When FeMnCo2Pt8 (No. 162) is calculated with PBEsol, the calculated band gap is 0.00 eV.

When PTlF6 (No. 148) is calculated with TASK, the calculated band gap is 8.67 eV.

When Pt5CuP (No. 123) (+1.2% uniaxial strain along [100]) is calculated with WC, the calculated band gap is 0.00 eV.

When AuAgNi2In (R3m) is calculated with PBEsol, the calculated band gap is 0.00 eV.